gaseous SiF(SH)⁻, doublet, anion of: fluoro(sulfanyl)silicon | ωB97X-D3(BJ) | Si Hirshfeld charge: -0.33 e | F Hirshfeld charge: -0.31 e | q_Hirshfeld(SH): -0.36 e | net Hirshfeld spin population at the Si site: 0.83 | net Hirshfeld spin population at the F site: 0.06 | Hirshfeld spin population on the sulfanyl ligand: 0.11
gaseous Si(nPr)(OMe)3, name: trimethoxy(propyl)silane | ωB97X-D3(BJ) | Si Hirshfeld charge: 0.51 e | Hirshfeld charge on the propyl ligand: -0.07 e | lowest Hirshfeld charge on a single methoxo ligand: -0.15 e | max. Hirshfeld charge per OMe ligand: -0.14 e
gaseous SiMe3(OPh)⁺, doublet, cation of: trimethyl(phenoxy)silane | ωB97X-D3(BJ) | Si Hirshfeld charge: 0.48 e | Hirshfeld group charge of each methyl ligand: -0.02 e | Hirshfeld charge on the phenoxo ligand: 0.58 e | net Hirshfeld spin population at the Si site: 0.01 | unpaired spin population on each methyl ligand from Hirshfeld analysis: 0.01 | Hirshfeld spin population on the phenoxo ligand: 0.98
gaseous SiEt(NMe2)2⁺, singlet, cation of: bis(dimethylamido)(ethyl)silicon | ωB97X-D3(BJ) | Si Hirshfeld charge: 0.61 e | Hirshfeld charge on the ethyl group: 0.10 e | Hirshfeld group charge per coordinated dimethylamide: 0.14 e
gaseous SiMe3(CF3)⁺, doublet, cation of: trimethyl(trifluoromethyl)silane | ωB97X-D3(BJ) | Si Hirshfeld charge: 0.53 e | Hirshfeld group charge of each methyl ligand: 0.06 e | Hirshfeld charge q(CF₃): 0.31 e | net Hirshfeld spin population at the Si site: 0.14 | unpaired spin population on each methyl ligand from Hirshfeld analysis: 0.03 | spin population on CF₃ (Hirshfeld): 0.76
gaseous Si(nPr)Cl⁺, doublet, cation of: chloro(propyl)silicon | ωB97X-D3(BJ) | Si Hirshfeld charge: 0.59 e | Hirshfeld charge on the propyl ligand: 0.35 e | Cl Hirshfeld charge: 0.07 e | net Hirshfeld spin population at the Si site: 0.63 | Hirshfeld spin population on the propyl ligand: 0.26 | net Hirshfeld spin population at the Cl site: 0.11
gaseous SiHFCl⁺, singlet, cation of: chlorofluorosilyl radical | ωB97X-D3(BJ) | Si Hirshfeld charge: 0.86 e | H Hirshfeld charge: 0.06 e | F Hirshfeld charge: -0.09 e | Cl Hirshfeld charge: 0.16 e
gaseous Si(NCO), name: (isocyanato)silicon | ωB97X-D3(BJ) | Si Hirshfeld charge: 0.21 e | Hirshfeld charge on the isocyanato ligand: -0.21 e | net Hirshfeld spin population at the Si site: 0.85 | Hirshfeld spin population on the isocyanato ligand: 0.15
gaseous Si(OH)(OMe)2⁻, singlet, anion of: hydroxodimethoxosilicon | ωB97X-D3(BJ) | Si Hirshfeld charge: -0.02 e | Hirshfeld charge on the hydroxyl group: -0.28 e | Hirshfeld partial charge of each methoxide ligand: -0.35 e
gaseous SiF(NH3)⁺, singlet, cation of: amminefluorosilicon | ωB97X-D3(BJ) | Si Hirshfeld charge: 0.66 e | F Hirshfeld charge: -0.14 e | net charge on the ammine ligand from Hirshfeld population analysis: 0.49 e
gaseous SiCl2(CO)⁻, doublet, anion of: carbonyldichlorosilicon | ωB97X-D3(BJ) | Si Hirshfeld charge: -0.04 e | Hirshfeld charge on each Cl atom: -0.30 e | CO ligand charge (Hirshfeld): -0.36 e | net Hirshfeld spin population at the Si site: 0.26 | Hirshfeld spin on each Cl: 0.02 | unpaired spin population on the carbon monoxide ligand from Hirshfeld analysis: 0.70
gaseous SiH3(OtBu)⁺, doublet, cation of: (tert-butoxy)silane | ωB97X-D3(BJ) | Si Hirshfeld charge: 0.49 e | Hirshfeld partial charge of each terminal H ligand at the Si center: -0.03 e | t-butoxide ligand charge (Hirshfeld): 0.61 e | net Hirshfeld spin population at the Si site: 0.02 | Hirshfeld atomic spin population of each lone hydrogen atom on the central silicon: 0.02 | sum of Hirshfeld atomic spin populations over the tert-butoxido ligand: 0.94